Calculated properties

Q: What does r2SCAN + T-matrix and Boltzmann transport give for a vanadium substitutional on C in 3C-silicon carbide (space group F-43m, no. 216) (charge +3, V relaxed off the site, like an interstitial beside a vacancy, no free-carrier scattering, 1e20 defects/cm³) (remark: this method missed its lab check on dopants that give free carriers; the defect's scattering is probably a little low; may not be converged in the phonon mesh)?
A: The lattice thermal conductivity κL at 300 K for a boundary mean free path of 20 nm is 24.2 W m⁻¹ K⁻¹, the lattice thermal conductivity κL at 300 K for a boundary mean free path of 100 nm is 44.5 W m⁻¹ K⁻¹ and the lattice thermal conductivity κL at 300 K for a boundary mean free path of 1000 nm is 69.7 W m⁻¹ K⁻¹.

Q: What does PBEsol (partly with r2SCAN force constants) + T-matrix and Boltzmann transport give for a La substitutional on In (LaIn) in indium gallium zinc oxide (space group R3m, no. 160) (ordered model, neutral, 1e20 defects/cm³, averaged over directions) (remark: the same calculation in r2SCAN missed its lab check; the real, disordered material conducts heat much less well)?
A: The lattice thermal conductivity κL at 300 K for a boundary mean free path of 20 nm is 5.06 W m⁻¹ K⁻¹, the lattice thermal conductivity κL at 300 K for a boundary mean free path of 100 nm is 8.65 W m⁻¹ K⁻¹ and the lattice thermal conductivity κL at 300 K for a boundary mean free path of 1000 nm is 14.4 W m⁻¹ K⁻¹.

Task: estimate the r2SCAN + T-matrix and Boltzmann transport result for Be on Al's site in α-Al2O3 (space group R-3c) (charge +3, Be relaxed off the site, no free-carrier scattering, 1e20 defects/cm³, averaged over directions) (remark: this method missed its lab check on dopants that give free carriers; the defect's scattering is probably a little low).
Answer: lattice thermal conductivity κL at 300 K for a boundary mean free path of 20 nm 10.4 W m⁻¹ K⁻¹, lattice thermal conductivity κL at 300 K for a boundary mean free path of 100 nm 16.2 W m⁻¹ K⁻¹ and lattice thermal conductivity κL at 300 K for a boundary mean free path of 1000 nm 23.9 W m⁻¹ K⁻¹